With r²SCAN, we obtain for diffusion of W along the Σ11 (113)[11̄0] symmetric tilt GB in fcc Ir (remark: this method missed its lab check) a segregation energy from its most stable site in bulk Ir (negative if bound) of -0.05 eV.